First-principles data

| Formula | Symmetry | System | Theory | Result | experimental value |
|---|---|---|---|---|---|
| Ba2CaScSb2 | P-4m2 | - | HSE06 | DOS near E_F (about ±0.2 eV) 0.997 states/eV per atom; G_VRH 12.77 GPa; modulus of elasticity (Hill average) 32.70 GPa; C11 60.50 GPa; C12 23.06 GPa; C13 12.54 GPa | - |
| BaSrSi4 | Immm | - | PET-OMat-S (machine-learned potential) | lowest zone-center optical phonon frequency (negative if imaginary) -44.77 cm-1 | - |
| RbAgNa2SeS | Imm2 | - | PBEsol | directionally averaged hole effective mass (harmonic mean) 0.415 mₑ | - |
| CsLuInF7 | Amm2 | - | PBEsol | volume per atom 16.3 Å³ per atom | - |
| MgAl2SnO6 | R3 | - | AM05 | average high-frequency dielectric constant 3.568; directionally averaged long-wavelength refractive index 1.889; birefringence (n_e − n_o) -0.040 | - |
| TiNb3C4 | Pm-3m | - | PBEsol | DOS near E_F (about ±0.2 eV) 0.328 states/eV per atom | - |
| Ir2Si | Fm-3m | - | MACE-MPA-0 (machine-learned potential) | formation energy from the elements -0.52 eV atom⁻¹ | - |
| BeO | Pm-3n | P = 5 GPa | HSE06 | calculated direct band gap 7.119 eV | BeO (wurtzite, P63mc) at ambient pressure: band gap = 10.5 eV (approximate value) |
| MgSe2 | Pnnm | - | MVS | calculated band gap 1.85 eV | - |
| Ag2SnSTe2 | P3m1 | - | PBEsol | volume per atom 23.3 Å³ per atom | - |
| Sc2CS | R3m | - | PBEsol | C44 70.16 GPa; Poisson's ratio (Voigt–Reuss–Hill average) 0.240; longitudinal wave speed c_L in a polycrystal 8.070 km/s; isotropic aggregate V_S 4.720 km/s; Θ_D (elastic) 633.3 K | - |
| MoIr7 | Fm-3m | - | PBEsol | formation energy from the elements -0.13 eV atom⁻¹ | - |